KGeP in P3m1; MS2; calculated min. direct gap: 1.404 eV
LiCuS in P63/mmc; HSE06; calculated min. direct gap: 2.154 eV
ordered In0.5Al0.5P0.5As0.5 in P3m1, under 1 GPa pressure; HSE06; calculated min. direct gap: 2.122 eV
Cd3ZnSe3Te in P3m1; r2SCAN-L; calculated min. direct gap: 0.853 eV
IrAsTe in Pca21; HSE06; calculated min. direct gap: 1.903 eV
MgSnP2O8 in C2/m, -1% isotropic strain within the (100) plane; LDA; calculated min. direct gap: 3.096 eV
rock-salt MgSe in Fm-3m; HSE06; calculated min. direct gap: 3.602 eV; vs observed: MgSe (zincblende, F-43m): band gap = 4.0 eV
SrIn2Se4 in I422, keeping the CaIn2Se4 lattice; LDA; calculated min. direct gap: 1.683 eV
KZrF5 in Immm, -1.5% biaxial strain in (001), no Poisson relaxation; HSE06; calculated min. direct gap: 8.323 eV
Si in C2/m, -1% axial strain in the [100] direction; HSE06; calculated min. direct gap: 1.096 eV; vs observed: unstrained Si (diamond, Fd-3m): smallest direct gap = 3.4 eV (approximate)
Al2NP in P3m1; HSE06; calculated min. direct gap: 0.612 eV
PbSc2GeO6 in R3; PBEsol; calculated min. direct gap: 2.346 eV
RbNbO3 in R3m; r2SCAN; calculated min. direct gap: 3.635 eV
CsGeSbI6 in P312; TPSSh; calculated min. direct gap: 3.089 eV
ordered Ga0.5Al0.5As0.75Sb0.25 in Cmm2, +1% axial strain in the [010] direction; MN15; calculated min. direct gap: 2.294 eV; strain-induced change in total energy: 0.686 meV per atom; uniaxial tensile stress (negative in compression): 1.018 GPa
Y2Sc2AlN5 in R3m, +1% axial strain in the [1-100] direction; GW (G0W0@r2SCAN); calculated min. direct gap: 1.788 eV